Computed values

r2SCAN gives LiIrTl₂H₆ [P3̄m1] a density of 7.61 g cm⁻³, an energy relative to competing phases of 8 meV atom⁻¹ and an E_coh of 2.86 eV per atom. r2SCAN gives iron dioxide [P3̄1m] a density of 5.30 g cm⁻³, an energy relative to competing phases of 40 meV atom⁻¹, an E_coh of 4.82 eV per atom and a density of states at the Fermi energy of 0.41 per eV per atom. r2SCAN predicts that NaLaZn2Ge2 [P-3m1] has a density of 5.64 g cm⁻³, an E_coh of 3.12 eV per atom and a density of states at the Fermi energy of 0.12 per eV per atom. r2SCAN+U gives CoFe3V2O10 [C2] a density of 4.16 g cm⁻³ and an energy relative to competing phases of 42 meV atom⁻¹. r2SCAN gives Tl₄MoO₅ [R3] a density of 6.35 g cm⁻³, an energy relative to competing phases of 63 meV atom⁻¹ and an E_coh of 4.13 eV per atom. r2SCAN gives RbLa2Pt3As3 [P-6m2] a density of 8.82 g cm⁻³, an E_coh of 4.96 eV per atom and a density of states at the Fermi energy of 0.44 per eV per atom. r2SCAN gives GaAl₃O₆ [R3] a density of 4.67 g cm⁻³, an energy relative to competing phases of 10 meV atom⁻¹ and an E_coh of 6.06 eV per atom. r2SCAN gives OsAsTe [P2₁] a density of 10.82 g cm⁻³, an energy relative to competing phases of 85 meV atom⁻¹ and an E_coh of 4.61 eV per atom. As measured, OsAsTe (arsenopyrite type, P21/c) has a density of 10.99 g/cm³ (298 K, X-ray density). r2SCAN+U gives Fe₅O₈ [P1̄] a density of 5.08 g cm⁻³ and an energy relative to competing phases of 77 meV atom⁻¹. PBE gives WNiBe [Pnma] a density of 12.45 g cm⁻³, an energy relative to competing phases of 107 meV atom⁻¹, an E_coh of 5.83 eV per atom and a density of states at the Fermi energy of 0.52 per eV per atom. r2SCAN gives EuCuBi [P6₃/mmc] a density of 8.95 g cm⁻³, an energy relative to competing phases of 44 meV atom⁻¹, an E_coh of 3.41 eV per atom and a density of states at the Fermi energy of 0.15 per eV per atom. r2SCAN gives YMnGa [P6̄2m] a density of 5.74 g cm⁻³, an energy relative to competing phases of -9 meV atom⁻¹, an E_coh of 3.91 eV per atom and a density of states at the Fermi energy of 0.42 per eV per atom. r2SCAN predicts that Cs₂CaVF₆ [Fm3̄m] has a density of 4.63 g cm⁻³, an energy relative to competing phases of -9 meV atom⁻¹ and an E_coh of 4.75 eV per atom. r2SCAN+U predicts that NaV2F6 [Pmn21] has a density of 3.46 g cm⁻³ and an energy relative to competing phases of 16 meV atom⁻¹. r2SCAN gives FeOsO4 [Cmmm] a density of 8.13 g cm⁻³, an E_coh of 5.38 eV per atom and a density of states at the Fermi energy of 0.20 per eV per atom. r2SCAN+rVV10 gives CsTlIn₂Te₄ [I422] a density of 6.23 g cm⁻³, an energy relative to competing phases of 12 meV atom⁻¹ and an E_coh of 2.97 eV per atom. r2SCAN gives MnOs [Pmma] a density of 15.15 g cm⁻³, an E_coh of 5.73 eV per atom and a density of states at the Fermi energy of 0.66 per eV per atom. r2SCAN+D4 predicts that TaTe₂Br₆ [P1̄] has a density of 5.01 g cm⁻³ and an energy relative to competing phases of 9 meV atom⁻¹. r2SCAN predicts that C₃H₃N₃Cl₄ [C2] has a density of 1.65 g cm⁻³, an energy relative to competing phases of 314 meV atom⁻¹ and an E_coh of 3.80 eV per atom. r2SCAN+rVV10 gives RaMnO₂ [Cmcm] a density of 7.49 g cm⁻³, an energy relative to competing phases of 27 meV atom⁻¹ and an E_coh of 5.07 eV per atom. r2SCAN predicts that ScFeC₂ [P4/nmm] has a density of 5.00 g cm⁻³, an energy relative to competing phases of 38 meV atom⁻¹, an E_coh of 6.27 eV per atom and a density of states at the Fermi energy of 0.27 per eV per atom. r2SCAN+rVV10 predicts that Rb₇V₂Cl₁₁ [C2/m] has a density of 3.26 g cm⁻³, an energy relative to competing phases of 35 meV atom⁻¹ and an E_coh of 3.64 eV per atom. r2SCANh gives Tb₃ONSe₂ [C2/m] a density of 7.54 g cm⁻³ and an energy relative to competing phases of 2 meV atom⁻¹. r2SCAN gives NiCuZnGa [F4̄3m] a density of 8.76 g cm⁻³, an energy relative to competing phases of 55 meV atom⁻¹, an E_coh of 3.43 eV per atom and a density of states at the Fermi energy of 0.32 per eV per atom.